Computed values

formula & symmetry & case & theory & energy of CH4's fragments side by side in RPBE [eV] \\
\hline
LaCuSn & P63/mmc & (10-12) surface & RPBE & 0.28 \\
ScIrAs & P-62m & (11-21) surface & RPBE & 0.00 \\
AcPd2In3 (10-10) surface & P6/mmm & - & RPBE & 0.98 \\
Pd4PtSnP & P4/mmm & (112) surface & RPBE & 0.73 \\